DFT results

| compound | space group | method | magnetic moment [μB per atom] |
|---|---|---|---|
| CoZnB | C2/m | r²SCAN | 0.0 |
| CsPbBi | P212121, orthorhombic | r²SCAN | 0.0 |